Calculated properties

compound, symmetry, system, functional, remark, result
CrHfCN, Imma, -, HSE12s, -, theoretical Eg 0.0 eV
tetragonal Ir-Pt-Ag-Al compound IrPtAg2Al4, #99, -, SevenNet-l3i5 (machine-learned potential), -, lowest optical phonon frequency at Γ (imaginary shown as negative) 22.76 cm^-1
trigonal Lu2C (lutetium carbide), #164, -, PBEsol+SOC, -, electronic density of states near the Fermi level (within about 0.2 eV) 0.772 states/eV per atom; average vF 2.274 10⁵ m/s
cubic Mn2FeSi (manganese iron silicide), #216, -, PBEsol+SOC, doubtful, electronic density of states near the Fermi level (within about 0.2 eV) 0.393 states/eV per atom; maximum site-projected spin moment 2.258 μ_B; largest magnitude of the atomic orbital moment μL 0.005 μ_B
monoclinic HgNa2SSe3Sn, #8, -, PBEsol, -, enthalpy of formation -0.6 eV atom⁻¹
monoclinic C2H12Ga2N2, #14, at p = 4 GPa, HSE06+D3(BJ), -, cell volume per atom 8 Å³/atom
monoclinic Co3IrGe4 (cobalt iridium germanide), #12, -, SevenNet-0 (machine-learned potential), -, lowest optical phonon frequency at Γ (imaginary shown as negative) 50.31 cm^-1
monoclinic ZrW2TaC4 (zirconium tungsten tantalum carbide), #12, -, r²SCAN, -, electronic density of states near the Fermi level (within about 0.2 eV) 0.252 states/eV per atom
AgIn3As2S2, P-4m2, -, r²SCAN, -, theoretical minimum direct energy gap 0.178 eV
monoclinic SnHg2Cd3Se6 (tin mercury cadmium selenide), #5, cell parameters taken from SnHg2Zn3Se6, r²SCAN, -, average nearest-neighbor distance 2.763 Å; mean Cd-site bond distance (CN = 6) 2.773 Å
HHgOF, Pmn21, -, SevenNet-0 (machine-learned potential), -, enthalpy of formation -1.0 eV atom⁻¹
Pd3FePt4, P4/mmm, -, PET-OMat-S (machine-learned potential), -, lowest optical phonon frequency at Γ (imaginary shown as negative) 40.56 cm^-1
trigonal Rh-Ni-Cu compound Rh3Ni2Cu, #156, -, SCAN, -, magnetic moment 0.5 Bohr magnetons per atom
Na2CdBr4, Cmmm, -, rSCAN, -, enthalpy of formation -1.6 eV atom⁻¹
tetragonal Rh-In compound RhIn3, #136, at p = 4 GPa, r²SCAN, -, ΔV/V -4.069 %
La4PTe2Se, P2/m, -, PBEsol, -, cell volume per atom 30 Å³/atom